Calculated properties

LDA gives Zn$_7$S$_4$Se$_3$ (space group R3m) (R3m order with 43% unlike pairs) an energy measured from that of the R3m ordering with an unlike-pair fraction of 29% of 0.132 meV/atom.

WC predicts that In$_4$Ga$_3$As$_7$ (space group R3m) (R3m order with 43% unlike pairs) (remark: doubtful: it includes the strain energy of another functional's geometry) has an energy measured from that of the R3m ordering with an unlike-pair fraction of 29% of 0.472 meV/atom.

GGA-PBE gives Ga$_3$Al$_4$As$_7$ (space group R3m) (R3m order with 43% unlike pairs) an energy measured from that of the R3m ordering with an unlike-pair fraction of 29% of 0.697 meV/atom.